Computed values

| Compound | System | Method | Remark | Energy separation of the two uppermost valence bands at the K point [meV] | ⟨φ⟩_top − ⟨φ⟩_bottom (layer averages of the electrostatic potential at the atoms) [mV] |
|---|---|---|---|---|---|
| two-layer H-MoTe₂ slab with parallel orientation and AbA-BcB stacking order | under +1% biaxial strain, stacking listed bottom to top, anions in uppercase | rev-vdW-DF2 with spin-orbit coupling | not checked against measurements | 76 | -60.9 |